Computed values

Ta(CH3O)4 adsorbed on the Al-terminated Al3Ta(110) surface
functional: rev-vdW-DF2
minimum Ta(ads)-Ta(surf) bond distance: 2.64 Å
nearest surface Al distance from adsorbate Ta: 2.95 Å
nearest surface Al distance from adsorbate O: 1.94 Å
Ta-O bond length of the adsorbed species: 2.06 Å
C-O bond length of the adsorbed species: 1.43 Å

Ta((CH3)3CN)(N(CH3)2)3 adsorbed on N-terminated ε-TaN(10-11)
functional: rev-vdW-DF2
remark: some starts fell apart, so it may be short-lived
minimum Ta(ads)-Ta(surf) bond distance: 3.22 Å
nearest surface Ta distance from adsorbate N: 2.15 Å
longest intra-adsorbate C-C bond length: 1.55 Å
d_max(Ta-N) within the adsorbate: 2.36 Å
d_max(C-N) within the adsorbate: 1.49 Å